First-principles data

When a surface Ru atom (bonded to H and 9 Ru, and to C of the adsorbate; level with the adsorbate-free surface's top heavy atom; one of 2 alike) beside reacted SiMe3F (split into C2H6FSi (on Ru) and CH3 (on Ru)) on clean (0001) surface of ruthenium (at a coverage of 0.99/nm²) is calculated with r2SCAN ΔSCF on r2SCAN+rVV10 geometries (remark: its lab check passed, but had no case like this; other products may be lower), the core-level Ru 3d5/2 binding energy (from the Fermi level, calibrated to one measured line) is 279.77 eV, the core-level Ru 3d5/2 binding-energy shift (relative to the substrate's own line) is -0.22 eV, the initial-state part of the Ru 3d5/2 shift (relative to the substrate's own line) is -0.18 eV and the final-state (screening) part of the Ru 3d5/2 shift (relative to the substrate's own line) is -0.04 eV.